First-principles data

Compound & Space group & System & Functional & Remark & Result \\
\hline
the gas-phase dissociative ionization e⁻ + Ru(CO)4(PH3) → Ru(CO)4 + PH3⁺ + 2 e⁻ & - & - & B2GP-PLYP-D3(BJ)//ωB97X-D3(BJ) & not checked against measurements & 0 K thermochemical limit for the reaction 11.08 eV \\
polar Pca2₁ Hf$_{0.5}$Zr$_{0.5}$O$_2$ containing Ca on 3.12% of cation sites together with compensating O-site vacancies on 1.56% of O sites & - & biaxially strained (+2%) (001) film, single Zr$_{16}$Hf$_{15}$CaO$_{63}$ SQS, coherent polarization reversal through the tetragonal structure & r²SCAN+rVV10 & the tetragonal structure is no minimum here, so the path may pass by others & anion switching displacement relative to the cations (mean) 0.491 Å; effective charge of an anion over its travel -1.88 e \\
gaseous Mo(NtBu)2(NH2)2 & - & - & PBE0-D3(BJ) & - & dipole moment 0.89 D; ε$_{HOMO}$ -6.22 eV; calculated energy difference between the LUMO and the HOMO 5.74 eV; ZPE correction to the electronic energy 797.5 kJ mol⁻¹; standard absolute molar entropy, 298 K 575 J/(mol K); strongest infrared absorption peak, harmonic wavenumber 1275 cm-1 \\
monoclinic HfO2 & P21/c & Br on O's site, on the O site with 3 Hf neighbours at a mean 2.08 Å, net spin 1 μB at charge +4 and 0 μB at charge +3 & DD-r²SCAN & it has rearranged away from the named sites; one charge is never the lowest (negative U) & ΔQ in the one-dimensional configuration coordinate diagram (+4/+3) 3.81 amu^½ Å; maximum atomic displacement between charge states +4 and +3 0.19 Å \\
propane adsorbed on hydroxylated α-Al2O3(0001), with 15.3 bridging OH per nm² & - & undissociated, 0.73 molecules/nm² & HSE06-D3//r²SCAN+rVV10 & not checked against measurements & energy of adsorption, negative when adsorption is favorable -0.38 eV \\
acetic acid (CH3COOH) on pristine RuAl(110) & - & undissociated, 1.00 molecules/nm² & r²SCAN+rVV10 & - & adsorbate charge state from Bader charge analysis (net charge, electron gain negative) -0.75 e; adsorbate-induced work function change -0.70 eV \\
Ca and Hf co-doped wurtzite AlN (16.7% and 16.7% of cation sites, respectively) & - & (0001)-oriented film at -1% biaxial strain, single Al$_{32}$Ca$_8$Hf$_8$N$_{48}$ special quasirandom structure, monodomain & GGA-PBEsol & not checked against measurements & elastic stiffness coefficient c11 (Voigt notation) 265 GPa; elastic stiffness coefficient c12 (Voigt notation) 134 GPa; elastic stiffness coefficient c13 (Voigt notation) 117 GPa; elastic stiffness coefficient c33 (Voigt notation) 225 GPa; elastic stiffness coefficient c44 (Voigt notation) 71 GPa \\
reactant complex of the gas-phase ligand exchange Si(CH3)3(N(CH3)2) + BH3 → SiH(CH3)3 + BH2N(CH3)2 & - & spin singlet & ωB97M-V//ωB97X-D3(BJ) & not checked against measurements & ΔH_298 with respect to the isolated reactants -141.6 kJ mol⁻¹ \\